formula, case, theory, height between the outermost atoms [Å], mean outward shift of the defect site's first shell of neighbours [Å], largest shift of a host atom [Å]
Sn₂PtS₅Se, "neutral missing Sn atom (next to 6 S) in a sheet, 27-atom simulation cell", HSE06 hybrid DFT, 3.592, -0.297, 0.810